r2SCAN+rVV10 predicts that non-polar orthorhombic (Pbcn) HfO2 with Y on 3.12% of the cation sites and F on 1.56% of the anion sites (stress-free, one quasi-random Hf31YO63F cell) has an effective coordination number of yttrium of 5.9, an average length of bonds to Y of 2.214 angstrom, an effective coordination number of hafnium of 5.8, an average length of bonds to Hf of 2.081 angstrom, an effective coordination number of oxygen of 2.9 and an average length of bonds to O of 2.082 angstrom.
ωB97M-V//r2SCAN+rVV10 gives the reaction O-HfBr3* + NH3 → O-HfBr2(NH2)* + HBr (co-reactant's ligand exchange; following O-H* + HfBr4 → O-HfBr3* + HBr; the grafted Hf is bonded to one O and one OH of the surface) on α-cristobalite SiO2(101) with single silanols (one OH per surface Si) at 4.9 per nm² (in-plane supercell area 1.63 nm²) (remark: r2SCAN+rVV10 missed its lab check on barriers) an E_a from the adsorbed state of 2.11 eV, a transition state energy with respect to the isolated reactants of 0.87 eV, an E_a,rev (from adsorbed products) of 0.37 eV and an overall barrier height, largest energy difference between any state and a later, higher one, counting desorption of 2.17 eV.
rev-vdW-DF2 predicts that the reaction Mo(acac)* → Mo(CH3C(O)CHC(CH2)O)* + H* on Mo(321) (acac: acetylacetonate) has a transition-state C–H bond length for the bond being broken of 1.41 angstrom, a transition-state imaginary-mode wavenumber with immobile slab atoms, sign dropped of 852 1/cm, a net adsorbate charge at the transition state from Bader analysis of -1.28 e and a ZPE difference between transition state and initial state of -0.13 eV.
DFT-LDA predicts that ZrO2:(La,Mo) in the polar Pca2₁ phase, on 6.25% and 3.12% of cation sites respectively (zero pressure, one Zr29La2MoO64 SQS) (remark: not checked against measurements) has an a-axis lattice constant of 5.238 angstrom, a lattice constant b of 5.056 angstrom and a unit-cell edge c of 5.067 angstrom.
r2SCAN+rVV10 gives the ligand transfer F* + TiCl4 → Cl* + TiFCl3, which hands Cl to the added Al atom (originally bonded to 5 F) on (01-12) face of α-AlF3 after addition of one AlF3 formula unit (1.92 nm² slab cell) a r(Cl-Al) at the TS, bond formed of 2.15 angstrom, a r(Ti-F) at the TS, bond formed of 1.83 angstrom, an interatomic Ti-Cl distance in the activated complex (bond cleaved by the reaction) of 2.79 angstrom, an interatomic F-Al distance in the activated complex (bond cleaved by the reaction) of 2.25 angstrom and a ν_imag of the transition state (lower bound) of 70 1/cm.
r2SCAN meta-GGA gives an H atom (neighbours In at 1.86 Å (which has 4 O), In at 1.90 Å (5 O); nearest O at 2.69 and 2.78 Å) at an O vacancy holding one H (charge +1; as H on metal; the missing O was bonded to 2 In and 1 Ga; nearest metals In at 2.0 Å, In at 2.2 Å, Ga at 2.9 Å, In at 3.3 Å and In at 3.9 Å) in amorphous multicomponent oxide with In, Ga and Zn cations in a mole ratio of 4:1:1 (remark: such values missed their lab check, which had only other elements; a learned potential made the glass; includes a lasting rearrangement of the glass) a ²H quadrupole coupling constant C_Q of 0.077 MHz and an EFG asymmetry parameter η of 0.01.
transition-state theory on HSE06-D3(BJ)//r2SCAN+rVV10 gives RuO4 adsorbed on a full inhibitor layer of butyltrihydroxysilane (bound by Si(nBu)(OH)3 + NH2* → SiC4H11O3* + NH3; 3.4 per nm²) on non-crystalline Si3N4 with 4.3 surface NH2 and 4.3 surface NH per square nanometer (in-plane cell area 1.16 nm²) (remark: not checked against measurements; one patch of a glass that a learned potential made; the slab has a lower form; with estimated vibrations) an activation energy of non-dissociative desorption at 250 °C (Arrhenius) of 0.29 eV, a log10 of the molecular desorption rate constant in s⁻¹ at 150 °C of 11.9, a log10 of the molecular desorption rate constant in s⁻¹ at 250 °C of 12.6 and a log10 of the molecular desorption rate constant in s⁻¹ at 350 °C of 13.0.
DD-r2SCAN gives selenium on the oxygen site (Se(O)) in InGaZnO4 (space group P2/m) (cation-ordered structure, O site coordinated by 2 Ga + 2 Zn, average distance 2.03 Å, total magnetic moment 1 μB for q = +1 and 0 μB for q = 0, metastable configuration for q = 0) (remark: one charge is never the lowest (negative U)) a trap level E_t − E_v (0/+1) of 1.72 eV and a trap depth E_c − E_t (0/+1) of 2.36 eV.
rev-vdW-DF2 predicts that the reaction Al(C2H5)2Cl* → Al(C2H5)Cl* + C2H5* on Al/Co-terminated CoAl(110) (remark: this method puts whole depositions too far uphill) has an energy change of the surface reaction, each species adsorbed on its own of -0.52 eV.
r2SCAN on r2SCAN+rVV10 geometries gives a free-standing (100) slab of polar orthorhombic (Pca21) Hf0.5Zr0.5O2 with 6 cation layers (polar axis c, Hf and Zr in alternate planes, 1×2 cell, bare, doped with 1 La for Hf and 1 interstitial H per 51 Å² cell, dopants in the outermost cation layer at the face with the lower vacuum level before doping) (remark: not checked against measurements; the doped film is only metastable) an energy of solution of hexagonal La2O3 with uptake of H2O and formation of monoclinic HfO2 of -1.915 eV per La and a ΔE_vac(doped) − ΔE_vac(undoped), both taken as the originally higher-E_vac face minus the originally lower one of 1.00 eV.
r2SCAN+rVV10//rev-vdW-DF2 gives BH2/Cu(111) (remark: the same calculation in rev-vdW-DF2 missed its lab check) a formation energy relative to BH3(g) and H2(g) of -0.98 eV.
r2SCAN+rVV10//rev-vdW-DF2 gives SiHF3 adsorbed on Si-terminated tetragonal MoSi2(112) (remark: the same calculation in rev-vdW-DF2 missed its lab check) an adsorption energy ΔE_ads (exothermic negative) of -0.26 eV and a formation energy w.r.t. HF(g) + SiH4(g) + H2(g) of -4.42 eV.
r2SCAN+rVV10 predicts that m-HfO2 (space group P21/c) with substitutional Y at 12.5% and Si at 6.25% of cation sites plus charge-compensating vacancies at 3.12% of O sites (zero pressure, one Hf26Y4Si2O62 SQS) has a Bader charge of Y (average) of 2.25 e, a Bader charge of Hf (average) of 2.71 e, a Bader charge of Si (average) of 3.30 e and a Bader charge of O (average) of -1.39 e.
B2GP-PLYP-D3(BJ)//ωB97X-D3(BJ) predicts that the gas-phase dissociative ionization e⁻ + SiMe3(NEtMe) → SiMe2(NEtMe)⁺ + CH3 + 2 e⁻ (remark: not checked against measurements) has a thermochemical threshold at 0 K of 9.07 eV.
transition-state theory on r2SCAN on r2SCAN+rVV10 geometries gives one Ar atom in HfO2 (amorphous) (remark: not checked against measurements; a learned potential made the glass; uncertain by an order of magnitude or more; a real film may be far more permeable; in some cells a lower path may be missing) a common logarithm of the infinite-dilution permeability in mol m⁻¹ s⁻¹ Pa⁻¹ at T = 25 °C (median of 5 supercells) of -108.6, a common logarithm of the infinite-dilution permeability in mol m⁻¹ s⁻¹ Pa⁻¹ at T = 200 °C (median of 5 supercells) of -73.8 and a common logarithm of the infinite-dilution permeability in mol m⁻¹ s⁻¹ Pa⁻¹ at T = 400 °C (median of 5 supercells) of -56.1.
PBEsol ΔSCF on HSE06 geometries gives an Al atom (bonded to 4 O at 1.75 to 1.83 Å; 4.8 Å into the amorphous Al2O3 from the interface at the Ga face (0001) of Al0.25Ga0.75N) in a stack of Al2O3 on Al0.25Ga0.75N(0001) (remark: atoms' shifts narrowly missed their lab check; one small model of the interface; the glass has partly ordered; the frozen core made Al's shifts 12% off in test molecules; includes this model's interface dipole) an Al 2p chemical shift from the average binding energy in the bulk-like region of the Al0.25Ga0.75N of 1.50 eV, an initial-state ΔBE(Al 2p) vs. mean line in the Al0.25Ga0.75N interior of 0.75 eV and a final-state contribution to the Al 2p core-level shift relative to the mean line inside the Al0.25Ga0.75N of 0.75 eV.